A B-for-C substitution (site 2 of 2) in Si₂CGe (P3m1) (substituted fraction x = 1/8) was studied in GGA-PBEsol, where its density of electronic states g(E) within roughly 0.4 eV on either side of the Fermi level equals 0.149 states/eV per atom.
Within GGA-PBEsol, the (0001) surface of corundum-type In2O3 (R-3c) (9.7 Å film) is found to have an ionization energy of 6.59 eV. Measurements on In2O3 (Ia-3) find an ionisation energy of 8.15 eV.
Within GGA-PBEsol, MnSiSb₂ (P3m1) is found to have a total magnetic moment per atom of 0.88 Bohr magnetons per atom.
A two-dimensional crystal of tetradymite-type Sb₂SeTe₂ (1L) was studied in revPBE+D3, where its electron affinity equals 4.13 eV.